Simulation summary

According to PET-OMat-S (machine-learned potential), Pb2AlNbO6 (space group Fm-3m) has a shear modulus (VRH average) of 84.70 GPa, an isotropic Young's modulus in the Voigt–Reuss–Hill (VRH) scheme of 217.4 GPa, an elastic constant C11 of 257.7 GPa, an elastic constant C12 of 122.4 GPa, an elastic constant C44 of 98.41 GPa and a Poisson's ratio from the Hill-averaged bulk and shear moduli of 0.284.
According to PET-OMat-S (machine-learned potential), Ni2TiLaGe2 (space group P-3m1, trigonal) has a shear modulus (VRH average) of 53.82 GPa, an isotropic Young's modulus in the Voigt–Reuss–Hill (VRH) scheme of 137.9 GPa, an elastic constant C11 of 209.0 GPa, an elastic constant C12 of 82.64 GPa, an elastic constant C13 of 55.24 GPa and an elastic constant C33 of 158.6 GPa.
At the PET-OMat-S (machine-learned potential) level, LaLuSi2 (space group Amm2) shows a shear modulus (VRH average) of 44.65 GPa, an isotropic Young's modulus in the Voigt–Reuss–Hill (VRH) scheme of 112.7 GPa, a Poisson's ratio from the Hill-averaged bulk and shear moduli of 0.262, a longitudinal sound velocity v_l (polycrystalline) of 4.567 km/s, a polycrystalline transverse sound velocity of 2.595 km/s and a Debye temperature from elastic constants of 301.3 K.
At the MACE-MPA-0 (machine-learned potential) level, ordered In0.2Al0.8P0.2As0.8 (space group R3m, rhombohedral) shows a shear modulus (VRH average) of 31.54 GPa, an isotropic Young's modulus in the Voigt–Reuss–Hill (VRH) scheme of 83.16 GPa, an elastic constant C11 of 129.7 GPa, an elastic constant C12 of 55.66 GPa, an elastic constant C13 of 44.72 GPa and an elastic constant C33 of 136.8 GPa.
According to PET-OMAD-S (machine-learned potential), Ta3WS6 (space group R3) has a shear modulus (VRH average) of 81.49 GPa, an isotropic Young's modulus in the Voigt–Reuss–Hill (VRH) scheme of 207.1 GPa, an elastic constant C11 of 205.4 GPa, an elastic constant C12 of 99.17 GPa, an elastic constant C13 of 119.3 GPa and an elastic constant C33 of 299.0 GPa.
According to SevenNet-0 (machine-learned potential), ordered In1.5Al0.5PBi (space group P1, triclinic) has a shear modulus (VRH average) of 12.00 GPa, an isotropic Young's modulus in the Voigt–Reuss–Hill (VRH) scheme of 32.74 GPa, a Poisson's ratio from the Hill-averaged bulk and shear moduli of 0.364, a longitudinal sound velocity v_l (polycrystalline) of 3.135 km/s, a polycrystalline transverse sound velocity of 1.448 km/s and a Debye temperature from elastic constants of 154.8 K.
At the MACE-MPA-0 (machine-learned potential) level, tristrontium aluminate (space group R-3c, rhombohedral) shows a shear modulus (VRH average) of 22.49 GPa, an isotropic Young's modulus in the Voigt–Reuss–Hill (VRH) scheme of 60.70 GPa, an elastic constant C11 of 132.9 GPa, an elastic constant C12 of 85.18 GPa, an elastic constant C13 of 28.02 GPa and an elastic constant C33 of 91.62 GPa.
According to SevenNet-l3i5 (machine-learned potential), CuCaSrN (space group Cmcm, orthorhombic) has a shear modulus (VRH average) of 22.78 GPa, an isotropic Young's modulus in the Voigt–Reuss–Hill (VRH) scheme of 57.81 GPa, a Poisson's ratio from the Hill-averaged bulk and shear moduli of 0.269, a longitudinal sound velocity v_l (polycrystalline) of 4.317 km/s, a polycrystalline transverse sound velocity of 2.427 km/s and a Debye temperature from elastic constants of 286.8 K.
According to BEEF-vdW, Hg3PbTe4 (space group P-43m, cubic) has a shear modulus (VRH average) of 3.45 GPa, an isotropic Young's modulus in the Voigt–Reuss–Hill (VRH) scheme of 9.92 GPa, an elastic constant C11 of 32.10 GPa, an elastic constant C12 of 23.70 GPa and an elastic constant C44 of 3.02 GPa.
At the SevenNet-l3i5 (machine-learned potential) level, In4AuCu2 (space group C2/m, monoclinic) shows a shear modulus (VRH average) of 12.76 GPa, an isotropic Young's modulus in the Voigt–Reuss–Hill (VRH) scheme of 35.77 GPa, a Poisson's ratio from the Hill-averaged bulk and shear moduli of 0.402, a longitudinal sound velocity v_l (polycrystalline) of 3.006 km/s, a polycrystalline transverse sound velocity of 1.216 km/s and a Debye temperature from elastic constants of 147.3 K.
According to SevenNet-0 (machine-learned potential), Mn7Co (space group Fm-3m, cubic) (remark: not the ground state) has a shear modulus (VRH average) of 53.83 GPa, an isotropic Young's modulus in the Voigt–Reuss–Hill (VRH) scheme of 151.1 GPa, an elastic constant C11 of 289.7 GPa, an elastic constant C12 of 247.2 GPa, an elastic constant C44 of 98.35 GPa and a Poisson's ratio from the Hill-averaged bulk and shear moduli of 0.404.
At the SevenNet-l3i5 (machine-learned potential) level, Al2Ga2Sc (space group I4/mmm, tetragonal) shows a shear modulus (VRH average) of 6.23 GPa, an isotropic Young's modulus in the Voigt–Reuss–Hill (VRH) scheme of 18.17 GPa, an elastic constant C11 of 83.55 GPa, an elastic constant C12 of 78.17 GPa, an elastic constant C13 of 55.42 GPa and an elastic constant C33 of 94.68 GPa.
According to PET-OMAD-S (machine-learned potential), Pb5C2Ge3 (space group R3m, rhombohedral) has a shear modulus (VRH average) of 17.29 GPa, an isotropic Young's modulus in the Voigt–Reuss–Hill (VRH) scheme of 46.44 GPa, an elastic constant C11 of 70.68 GPa, an elastic constant C12 of 36.02 GPa, an elastic constant C13 of 35.69 GPa and an elastic constant C33 of 90.05 GPa.
At the PET-MAD-S 1.6 (machine-learned potential) level, Ag3Hf (space group P4/nmm, tetragonal) shows a shear modulus (VRH average) of 30.74 GPa, an isotropic Young's modulus in the Voigt–Reuss–Hill (VRH) scheme of 82.78 GPa, an elastic constant C11 of 131.0 GPa, an elastic constant C12 of 54.12 GPa, an elastic constant C13 of 84.38 GPa and an elastic constant C33 of 100.1 GPa.
According to PET-OMAD-S+D3(BJ) (machine-learned potential), InBi3Te6 (space group R3m, rhombohedral) has a shear modulus (VRH average) of 18.60 GPa, an isotropic Young's modulus in the Voigt–Reuss–Hill (VRH) scheme of 48.95 GPa, an elastic constant C11 of 68.02 GPa, an elastic constant C12 of 28.14 GPa, an elastic constant C13 of 35.97 GPa and an elastic constant C33 of 63.61 GPa.
According to GGA-PBEsol, PbBaTeO6 (space group P312, trigonal) has a shear modulus (VRH average) of 33.09 GPa, an isotropic Young's modulus in the Voigt–Reuss–Hill (VRH) scheme of 87.47 GPa, an elastic constant C11 of 168.0 GPa, an elastic constant C12 of 92.88 GPa and an elastic constant C13 of 47.43 GPa.